At the hybrid DFT (HSE06) level, interstitial O near the monoclinic ZrO2(001)/amorphous SiO2 interface (2.4 Å into the monoclinic ZrO2 from interface 1, bonded to 1 O at charge +2, bonded to 1 Si + 1 Zr at charge -2) (remark: one site in one model; the defect moves or rebonds away from this site; this method missed its lab check) shows an ε(0/-2) − E_VBM (monoclinic ZrO2) of 2.25 eV, an E_CBM(monoclinic ZrO2) − ε(0/-2) of 2.96 eV, a (0/-2) charge transition level above the VBM of amorphous SiO2 of 2.78 eV and an EC − Et (0/-2, a-SiO2) of 4.69 eV.